- NaInTe2 (P-4m2): PBEsol+D3(BJ) elastic stiffness coefficient c11 48.36 GPa, elastic stiffness coefficient c12 11.24 GPa, elastic stiffness coefficient c13 21.60 GPa, elastic stiffness coefficient c33 41.47 GPa, elastic stiffness coefficient c44 -9.41 GPa
- YPt2Cu3 (Imm2): PBEsol computed band gap 0.00 eV
- Fr2CsBiH2F4 (I4/mmm): r2SCAN+D3(BJ) V/N 25.4 Å³/atom
- 2H-VTe2: rVV10 (remark: without LO-TO splitting) ω_max(Γ) 272 cm-1